Simulation summary

AM05 gives an As_Sb center (site 1 of 2) in Sc8BiSb5 (space group I-4) (substitution level 1/10) a density of states within about 0.4 eV of the Fermi level of 0.962 states/eV per atom.
WC gives P substituting for As in YZrAs (space group P4/nmm) (1 in 8) a density of states within about 0.4 eV of the Fermi level of 0.810 states/eV per atom.
r²SCAN predicts that a Pb_Bi center in Sr2In2Bi2As (space group C2/m) (substitution level 1/8) has a density of states within about 0.4 eV of the Fermi level of 0.307 states/eV per atom.
AM05 predicts that Mg2La3Ga9 (space group C2/m) has a density of states within about 0.4 eV of the Fermi level of 0.373 states/eV per atom.
LDA gives Ni8Sn2Sb (space group Immm) a density of states within about 0.4 eV of the Fermi level of 0.821 states/eV per atom.
SOGGA predicts that a neutral Hf vacancy in a sheet of Hf2TiTe6 (27-atom cell) (remark: doubtful) has a density of states within about 0.4 eV of the Fermi level of 0.472 states/eV per atom.
HISS gives a Cu_Ag center in Pt3Ag (space group P-6m2) (substitution level 1/9) a density of states within about 0.4 eV of the Fermi level of 0.594 states/eV per atom.
SCAN+rVV10 predicts that a neutral N_i center in CoAl2 (space group P4/mmm) (periodic cell with 24 atoms) has a density of states within about 0.4 eV of the Fermi level of 0.341 states/eV per atom.
r²SCAN predicts that VIr2TeSe5 (space group Cm) has a density of states within about 0.4 eV of the Fermi level of 0.427 states/eV per atom, a spin polarisation near the Fermi level of 24.89 % and a largest spin moment on one atom of 1.961 μB.
r²SCAN gives a neutral Cu_Pd center (site 2 of 5) in Pd12CuSn3 (space group P4/mmm) (periodic cell with 32 atoms) a density of states within about 0.4 eV of the Fermi level of 0.600 states/eV per atom.
GGA-PBEsol predicts that DyTi2InGa3 (space group Fmm2) has a density of states within about 0.4 eV of the Fermi level of 1.468 states/eV per atom, a spin polarisation near the Fermi level of -42.51 %, a largest spin moment on one atom of 4.713 μB and an energy of mixing from DyTi2Ga4 and DyTi2In4 in the I4/mmm structure of 23.41 meV/atom.
r2SCAN+rVV10 predicts that Hf6CuAs2 (space group P31m) has a density of states within about 0.4 eV of the Fermi level of 0.613 states/eV per atom.